Simulation summary

DFT (r2SCAN) run on zinc rhodium fluoride (ZnRhF6) (R-3) finished: m(Rh) = 0.58 μB, m(F) = 0.04 μB
DFT (r2SCAN) run on Ti2RhAl3 (P63/mmc) finished: m(Ti) = 0.97 μB, m(Rh) = 0.12 μB
DFT (r2SCAN) run on Sc-Co-Pt compound Sc2CoPt (P4/mmm) finished: m(Sc) = -0.18 μB, m(Co) = 1.50 μB, m(Pt) = 0.08 μB
DFT (r2SCAN) run on CeAsP4 (P21/m) finished: m(Ce) = 0.98 μB
r²SCAN+U run on uranium vanadium fluoride (UVF6) (Fm-3m) finished: m(U) = 1.73 μB, m(V) = 2.23 μB
r²SCAN+rVV10 run on barium manganese sulfide (Ba2MnS4) (I4/mmm) finished: m(Mn) = 3.37 μB
DFT (r2SCAN) run on ruthenium zinc tin germanide (Ru4Zn2SnGe) (P4/mmm) finished: m(Ru) = 0.25 μB
r²SCAN+U run on lithium indium neptunium bromide (LiIn2NpBr6) (P2_1/c) finished: m(Np) = 3.77 μB